First-principles data

With DFT (PBEsol), we obtain for the (11-20) surface of GaAl2PAs2 in P3m1 (4.0 Å film) a surface energy γ of 0.7 J/m^2.
With DFT (PBE), we obtain for a sheet of As3 Ge2 P3 Si4 a ΔE$_{mix}$ vs. isostructural 2D Ge$_2$AsP and 2D Si$_2$AsP of 10.07 meV per atom.
With PBE+D3(BJ), we obtain for a sheet of ordered AlSe$_{0.5}$S$_{0.5}$ in R3m (number of layers: 1) an energy of cleavage of 0.3 J/m^2.
Calculations on a (001) film of Co1 Ni1 Pt1 (~13 Å slab cut parallel to {0001} of the hexagonal parent structure, with Al occupying the outermost Pt sites) with WC yield an electronic density of states near the Fermi level (within about 0.2 eV) of 1.155 states/eV per atom, a spin polarization around the Fermi energy of -53.42 % and a largest on-site spin moment of 1.754 Bohr magnetons.
Calculations on A15 Nb$_3$Ga with vdW-DF (remark: doubtful: it includes the strain energy of another functional's geometry) yield a formation energy from the elements of -0.1 eV atom⁻¹.
With DFT (PBE), we obtain for a neutral Sb$_{\mathrm{Bi}}$ center in Bi3 Sb5 in R3m (supercell size: 32 atoms, chemical potential limit: Bi-rich) a formation enthalpy of 0.0 eV.
With TPSS, we obtain for a sheet of Au1 I4 Tl1 in P2$_1$/c (number of layers: 1) (remark: doubtful: it includes the strain energy of another functional's geometry) a formation energy from the elements of -0.3 eV atom⁻¹.
With DFT (PBEsol), we obtain for Au2Cu2In3Sn in P3m1 a formation energy from the elements of -0.1 eV atom⁻¹.